* Ba2O(SO4) (I4/mcm): diffusion Monte Carlo on cohesion (with LDA's fixed nodes, against r2SCAN) cohesive energy correction ΔE<sub>coh</sub> from diffusion quantum Monte Carlo -0.11 eV per atom
* Sr<sub>2</sub>BN<sub>2</sub>F (Pnma, no. 62): diffusion Monte Carlo on cohesion (with LDA's fixed nodes, against r2SCAN+rVV10) cohesive energy correction ΔE<sub>coh</sub> from diffusion quantum Monte Carlo -0.22 eV per atom
* SrCaMgP<sub>2</sub> (Cmc2<sub>1</sub>, no. 36): diffusion Monte Carlo on cohesion (with LDA's fixed nodes, against r2SCAN+rVV10) cohesive energy correction ΔE<sub>coh</sub> from diffusion quantum Monte Carlo -0.29 eV per atom
* chalcopyrite magnesium silicon arsenide: diffusion Monte Carlo on cohesion (with LDA's fixed nodes, against r2SCAN) cohesive energy correction ΔE<sub>coh</sub> from diffusion quantum Monte Carlo -0.05 eV per atom